r²SCAN predicts that trigonal Pd2TeSe6(11-20) (P-31m) (13.4 Å thick layer) has a CBM depth below vacuum of 5.00 eV.
HSE gives I-site S in a sheet of CaTlTeI (sublattice concentration 1/9) (remark: doubtful) a CBM depth below vacuum of 5.69 eV.